Crystal; Space group; Case; Functional; Remark; Result
electron-induced dipolar dissociation of gaseous ZrCl(NH₂)₂ into Cl⁻ and Zr(NH₂)₂⁺; -; -; ωB97M-V//ωB97X-D3(BJ); not checked against measurements; 0 K thermochemical threshold energy 7.87 eV
an isolated pair of neutral Y and Rh atoms; -; lowest electronic state found; scalar-relativistic r2SCAN; -; "relative energy E_rel of the second-lowest vs. the lowest electronic configuration found at 0.3 Å 0.53 eV; relative energy E_rel of the second-lowest vs. the lowest electronic configuration found at 0.35 Å 0.12 eV; relative energy E_rel of the second-lowest vs. the lowest electronic configuration found at 0.4 Å 0.49 eV; relative energy E_rel of the second-lowest vs. the lowest electronic configuration found at 0.45 Å 0.04 eV; relative energy E_rel of the second-lowest vs. the lowest electronic configuration found at 0.5 Å 0.05 eV; relative energy E_rel of the second-lowest vs. the lowest electronic configuration found at 0.6 Å 0.39 eV"
a Si dangling bond (backed by three N) near the interface of Si3N4 on the polar faces of GaN; -; 5.1 Å into the amorphous Si3N4 from interface 2, the N face, (000-1), of GaN against Si3N4, total charge 0, reaction: Si• + HF → Si-F + H; HSE06; "one path at one site in one model; the start was held apart, and is no minimum; the path dips below its start; not checked against measurements"; initial-state energy relative to the isolated neutral dangling bond and gas-phase HF -0.11 eV
Zn_1 on bare monoclinic ZrO₂(-111); -; -; transition-state theory on rev-vdW-DF2 with r2SCAN+rVV10's prefactor; "the same calculation in r2SCAN+rVV10 missed its lab check on barriers; the prefactor is assumed, and may be tenfold off"; "k_hop,2 per path, second-easiest direction (T = 25 °C) 3.5e+11 s⁻¹; k_hop,2 per path, second-easiest direction (T = 100 °C) 7.7e+11 s⁻¹"
a free-standing (101) film of 6 cation layers cut from rutile (P42/mnm) GeO2; -; 2×1 cell, with 2 HCl taken up on each face per 46 Å² cell; r2SCAN+rVV10; "not checked against measurements; sensitive to the arrangement of H; the k-mesh can miss a band edge"; depth of the bulk conduction band minimum below the mean vacuum level of the two faces 5.57 eV
N on O's site in amorphous Ga2O3; -; charge -1, as a nitride ion, with N bonded to Ga at 1.85 Å, Ga at 1.89 Å, Ga at 1.95 Å, Ga at 1.96 Å; r2SCAN; a learned potential made the glass; "largest harmonic vibrational wavenumber with only the defect atoms free to move 776 cm-1; Bader partial charge on that nitrogen -1.63 e"
dissociative ionization of gaseous FeBr₂(CO) into FeBr(CO) + Br⁺ + 2 e⁻ by electron impact; -; -; PBE0-D3(BJ)//ωB97X-D3(BJ); not checked against measurements; 0 K thermochemical threshold energy 14.67 eV
α-AlF₃(01-12) with a single AlF₃ ad-unit; -; ligand transfer F* + HBr → Br* + HF, which hands Br to the added Al atom (originally bonded to 5 F), 1.92 nm² cell; r2SCAN+rVV10; "this method missed its lab check on barriers; the barrier may be largely the molecule's release from another site"; "activation energy from the adsorbed state 1.58 eV; transition state energy with respect to the separated reactants 0.57 eV; reverse barrier from the adsorbed products 0.48 eV"
Cu; Fm-3m; atomic N_ads on the (111) face, unreconstructed, with the B step (close-packed, with a triangular microfacet), on the vicinal (332) surface with terraces 11.7 Å wide, one N per 7.6 Å of step, with N at the step, bonded to 1 Cu of the step's foot, 2 Cu of the step's edge and 2 Cu of the terrace; PBEsol; -; "z − z(unrelaxed step edge) -0.68 Å; lateral position relative to the bulk-terminated step edge (lower-terrace side positive) 1.69 Å; shortest nitrogen-copper distance 1.91 Å"
amorphous SiO2 with 4.1 OH per nm²; -; "etch step (*O)SiF3 + H2O(g) + H2O(g) → *OH + H2O(g) + SiF3(OH)(g) (H2O breaking the last Si-O back bond, with a second H2O as the proton's relay; once the site has reacted with 2 HF), at the Si that starts bonded to F at 1.56, F at 1.57, F at 1.57 and O at 1.60 Å, whose 1.60 Å bond breaks, 1.45 nm² cell"; HSE06-D3(BJ)//r2SCAN+rVV10; "not checked against measurements; one patch of a glass that a learned potential made; one site of one small amorphous model; the surface is metastable, as it has a lower form"; "energy change on co-adsorbing the two unreacted molecules (negative means bound) -1.16 eV; overall reaction energy (isolated reactants to isolated products) 0.16 eV; relative energy of the adsorbed product state (separated reactants = 0) -0.73 eV; desorption energy E_des of both gas-phase products 0.89 eV"
the gas-phase dissociation IrCp(py) → Ir(py) + Cp; -; py: pyridine; PBE0-D3(BJ)//ωB97X-D3(BJ); not checked against measurements; 0 K bond dissociation energy 5.08 eV
amorphous InGaZnO_x (In/Ga/Zn molar ratio 2/1/3); -; "O atom (bonded to 2 Ga and 2 Zn; to 1 Ga and 2 Zn without the defect; 2.65 Å from the defect) at interstitial H (charge -1; as H on metal; nearest metals Ga at 1.6 Å, Ga at 2.0 Å, Zn at 2.6 Å, Zn at 3.1 Å and In at 3.3 Å)"; r2SCAN; "not checked against measurements; a learned potential made the glass; usually not the lowest form at this charge; without the cell's charged background, about 0.2 eV higher per unit of positive charge; with the core hole its sign may differ"; "O 1s BE shift (initial state only) vs. mean O BE of the defect-free film -0.36 eV; defect-induced initial-state shift in the O 1s binding energy of the same atom 0.19 eV"
Al(CH₃)₃Cl* → Al(CH₃)₃* + Cl* on Mo(111); -; -; harmonic transition-state theory on RPBE//rev-vdW-DF2; no saddle, as the path falls straight to the products; "log10 of the forward rate constant in s⁻¹ at 200 °C 10.0; log10 of the forward rate constant in s⁻¹ at 300 °C 10.3; log10 of the forward rate constant in s⁻¹ at 400 °C 10.6; 300 °C reverse rate constant per site at unit coverages, log10(k/s⁻¹) -2.1"
the reaction Al(CH3)3* + TiF4* → Al(CH3)3F* + TiF3* on Al-terminated γ-TiAl(110); -; -; harmonic transition-state theory on rev-vdW-DF2; "this method missed its lab check on barriers; a much lower path may exist; only an estimate, as no saddle converged; further bonds break past the saddle"; "log10 k_fwd (s⁻¹ per site, unit coverages) at 200 °C -5.9; log10 k_fwd (s⁻¹ per site, unit coverages) at 300 °C -2.6; log10 k_fwd (s⁻¹ per site, unit coverages) at 400 °C -0.2; 300 °C reverse rate constant per site at unit coverages, log10(k/s⁻¹) 2.5"
gaseous TaCpCl4⁻; -; doublet, anion of: tetrachloro(cyclopentadienyl)tantalum; ωB97X-D3(BJ); -; "Hirshfeld atomic charge of Ta 0.43 e; Hirshfeld charge on the Cp ligand -0.15 e; Hirshfeld (stockholder) charge of each Cl atom -0.32 e; Hirshfeld N_α − N_β for the Ta atom 0.69; Cp spin population (Hirshfeld) 0.14; spin population (Hirshfeld) of each chlorine atom 0.05"
β-Si₃N₄; P6₃/m; Cd-on-Si substitution, in its lowest form at each charge; HSE06; not checked against measurements; "(-1/-2) charge transition level above the VBM 1.45 eV; pressure coefficient of the (-1/-2) charge transition level with respect to the valence band edge 3 meV/GPa; ∂(E_CBM − ε(-1/-2))/∂P 11 meV/GPa"
amorphous In-Zn mixed oxide with a molar In-to-Zn ratio of 1:1; -; "Zn atom (bonded to 4 O; 2.70 Å from the defect) at interstitial H (charge -1; as H on metal; nearest metals Zn at 1.7 Å, In at 1.8 Å, Zn at 2.7 Å, Zn at 2.8 Å and Zn at 2.8 Å)"; LAK on r2SCAN geometries; "such values missed their lab check; a learned potential made the glass; usually not the lowest form at this charge"; C_Q(⁶⁷Zn) 24.3 MHz
a-MoO₃ (4.1 OH/nm², model of Mo native oxide) vs. a-SiO₂ (4.1 OH/nm²); -; "initial uptake of HfCl4 after the inhibitor acetic acid (100 Pa; a full layer wherever it stays), precursor at 10 Pa"; transition-state theory on HSE06-D3(BJ)//r2SCAN+rVV10 (no better than guessing on published processes); "r2SCAN+rVV10 missed its lab check on sticking probabilities; first steps on ideal surfaces, not a film's selectivity; one patch of a glass that a learned potential made; the limits are for a further step that takes 1 s or no time; the slab has a lower form; this approach missed its lab check on selectivity; uptake on SiO2 may be too low; uptake on oxidised Mo is rough"; "lower bound on log10 of the oxidized Mo:SiO₂ uptake-rate ratio at 150 °C -6.7; lower bound on log10 of the oxidized Mo:SiO₂ uptake-rate ratio at 250 °C -5.0; log10 of the oxidized-Mo/SiO₂ uptake rate ratio, upper limit, at 150 °C 3.1; log10 of the oxidized-Mo/SiO₂ uptake rate ratio, upper limit, at 250 °C 2.6"
isolated system of one neutral niobium atom and one neutral bismuth atom; -; lowest electronic state found, head-on collision, by centre-of-mass energy; scalar-relativistic r2SCAN; not checked against measurements; "r_min(E = 1000 eV) 0.747 Å; r_min(E = 3000 eV) 0.544 Å"
the gas-phase reaction Al(CH3CH(CH3)O)(CH3)2 + SiCl(OSiH3)3 → Al(CH3)2Cl + Si(OSiH3)3(OCH(CH3)2); -; "second reactant: a molecular model of a chloride; surface modeled: silica"; ωB97X-D3(BJ); -; "Al–O bond distance (reacting bond, first reactant) 1.70 Å; Al-O Mayer BO (reacting bond, reactant 1) 1.14; Hirshfeld atomic charge on aluminum in reactant 1 0.61 e; r(Si-Cl) for the reacting bond of reactant 2 2.06 Å; MBO of the reacting Si–Cl bond in reactant 2 1.12; Hirshfeld charge of the reacting Si atom in the second reactant 0.57 e"
AlN; P63mc; Sb on N's site at the inversion domain boundary of the type IDB* on (10-10), charge 0; HSE06 on r2SCAN geometries; not checked against measurements; "segregation energy at the site closest to the fault plane (negative = bound) 0.208 eV; ΔE_seg (most favorable site near the fault, negative = segregation favored) -0.057 eV"
glassy InGaZnO₄; -; "O atom (bonded to 3 In and 1 Zn; 3.21 Å from the defect) at an O vacancy (charge 0; the missing O was bonded to 2 In, 1 Ga and 1 Zn; nearest metals In at 2.0 Å, In at 2.1 Å, Ga at 2.4 Å, Zn at 2.4 Å and In at 3.2 Å)"; r2SCAN; "such values missed their lab check; a learned potential made the glass"; "¹⁷O quadrupole coupling C_Q (eQV_zz/h) 1.45 MHz; asymmetry parameter of the nuclear quadrupole interaction 0.48"
the reaction cyclo[C(CH2CH3)(Si)CHCHCHCH]* → (EtCp)* + Si* on Si-terminated NiSi2(111); -; -; RPBE//rev-vdW-DF2; not checked against measurements; reaction energy E_rxn, non-interacting separate adsorbates -0.55 eV
amorphous In-Ga-Zn oxide (In:Ga:Zn = 1:1:4); -; "O atom (bonded to 1 Ga and 3 Zn; 3.17 Å from the defect) at an O vacancy (charge 0; the missing O was bonded to 1 Ga and 2 Zn; nearest metals Ga at 1.5 Å, Zn at 1.7 Å, Zn at 1.7 Å, Zn at 3.4 Å and Zn at 3.4 Å)"; r2SCAN; "such values missed their lab check; a learned potential made the glass"; "¹⁷O quadrupole coupling C_Q (eQV_zz/h) 2.21 MHz; asymmetry parameter of the nuclear quadrupole interaction 0.82"